Calculated properties

ωB97M-V//ωB97X-D3(BJ) run on gaseous GeFCl, name: chlorofluorogermylene finished: ground state multiplicity M = 1
detailed balance with unit sticking on rev-vdW-DF2 run on cyclo-C(CH2CH3)CH2CH2CHCHCH adsorption structure on Ru(10-11) (remark: this method missed its lab check on binding energies) finished: log10 of the thermal desorption rate constant k_des in s⁻¹ at 200 °C = -12.2, log10 of the thermal desorption rate constant k_des in s⁻¹ at 300 °C = -6.8, log10 of the thermal desorption rate constant k_des in s⁻¹ at 400 °C = -3.0
HSE06 on r2SCAN geometries run on amorphous In-Zn oxide (In:Zn = 5:1), In atom (bonded to 5 O; 2.85 Å from the defect) at interstitial H (charge -1; as a hydroxyl; nearest metals In at 2.4 Å, In at 2.7 Å, In at 2.7 Å, In at 2.7 Å and In at 2.8 Å) (remark: such values missed their lab check, which had only other elements; a learned potential made the glass; it may ionize in a larger cell; metals trap two of the electrons, and in HSE06 such forms are almost never as stable as charge +1) finished: ¹¹⁵In NMR quadrupolar coupling parameter C_Q = 176 MHz
a collision-limit estimate on CCSD(T)//PBE0-D3(BJ) run on gas-phase reaction GaMe(NMe2)2 → GaMe(NMe2) + NMe2 (remark: not checked against measurements) finished: common logarithm of an upper bound on the high-pressure-limit rate constant in s⁻¹ at 200 °C = -16.1, common logarithm of an upper bound on the high-pressure-limit rate constant in s⁻¹ at 300 °C = -9.9, common logarithm of an upper bound on the high-pressure-limit rate constant in s⁻¹ at 400 °C = -5.5